Computed values

r²SCAN gives the point defect Zn_Ge in hexagonal GeO2 (site fraction 1/9) a total magnetic moment per cell of 2 Bohr magnetons and a max. atomic spin moment ms of 0.468 Bohr magnetons. vdW-DF3-opt2 gives P substituting for B in YB6 in Pm-3m (1 in 48) a DOS near EF (about ±0.4 eV) of 0.139 states/eV per atom. PET-OMat-S (machine-learned potential) gives Ir4RuMn in P2/m a volume of 14 Å³/atom. PBEsol gives Ni2In2Bi in P3m1 an a-axis lattice constant of 4.395 Å, a c lattice constant of 11.28 Å, a calculated density of 9.789 g/cc, a mean NN distance of 2.650 Å and a shortest interatomic distance d_min of 2.594 Å. HSE06 predicts that a slab cut parallel to the (010) plane of MgCaO2 (thickness: approx. 9 Å) has a calculated VBM–CBM gap of 4.3 eV. r²SCAN gives TlFe2Se2 in I4/mmm (remark: doubtful: it relaxed to a cell whose proportions differ from the given one's by over 8%) a DOS near EF (about ±0.2 eV) of 0.604 states/eV per atom, a spin polarization P close to the Fermi level of -87.31 % and a max. atomic spin moment ms of 3.262 Bohr magnetons. r2SCAN+rVV10 predicts that the point defect As_O (site 3 of 3) in SnLa3O3 in P-1 (site fraction 1/12) (remark: doubtful: it includes the strain energy of another functional's geometry) has an energy of substitution of 4.5 eV. HSE06 gives the (110) face of Ga4Zn3Mg2 in Fmmm (d_slab = 6.6 Å) (remark: doubtful: the cells may differ in a second way, such as a distortion that only some of them made, so their differences needn't come from the stated change) a vacuum work function of 4.1 eV.